Within PBE+U, tetragonal Zn$_{2}$Fe$_{4}$Rb$_{2}$O$_{7}$ (P4$_{2}$/mnm, no. 136) is found to have a net magnetic moment of 0.00 μB per atom.

Within PBEsol, rhombohedral Sn$_{3}$Mg$_{2}$O$_{5}$ (R3m, no. 160) is found to have a formation energy of -1.63 eV per atom.

NbMo2ReS8 (P-6m2) (-1.5% biaxial strain in the (0001) plane, other dimensions held) was studied in PBE+D3(BJ), where its density of states within about 0.4 eV of the Fermi level equals 0.399 states/eV per atom, its spin polarisation near the Fermi level equals 10.10 %, its largest spin moment on one atom equals 0.385 μB, its energy relative to the unstrained cell equals 6.157 meV/atom and its mean in-plane stress, positive in tension equals -3.393 GPa.

Within PET-OMat-S (machine-learned potential), Zr2CN (R-3m) (+3% biaxial strain in the (0001) plane) is found to have an energy relative to the unstrained cell of 31.24 meV/atom and a mean in-plane stress, positive in tension of 12.86 GPa.

Within PBEsol, orthorhombic Hf$_{2}$SrBaO$_{6}$ (Imm2, no. 44) (remark: without LO-TO splitting) is found to have a highest zone-center phonon frequency of 804 cm⁻¹.

Within r2SCAN, tetragonal SnKO$_{3}$ (P4mm, no. 99) (+3.6% shear strain between [100] and [001]) is found to have a mean distance to the nearest neighbour of 2.145 Å, a shortest distance from Sn to its first shell of neighbours of 1.944 Å and a longest distance from Sn to its first shell of neighbours of 2.029 Å.

An isolated sheet of GeBi$_{2}$Te$_{4}$ (+2% biaxial strain in its plane) was studied in PBEsol (remark: without LO-TO splitting), where its highest zone-center phonon frequency equals 169 cm⁻¹.

cubic Rb3Bi (Fm-3m) was studied in MS2, where its calculated smallest direct gap equals 0.586 eV.